Computed values

Q: What does DFT-r2SCAN give for interstitial C at the coincidence interface of B20 CoSi(001) with Ti-terminated TiN(111) (one solute atom per 1.15 nm², matched at 6:15 surface cells, rotated by 0°, TiN strained by 1.5% and -2.4%) (remark: not checked against measurements; an idealized interface, with no sites tried inside the TiN; the host has moments that may be an artifact; the interface was relaxed in a higher electronic state)?
A: The minimum segregation energy over all sites, referenced to an interstitial site in bulk CoSi (negative = attractive) is -4.05 eV.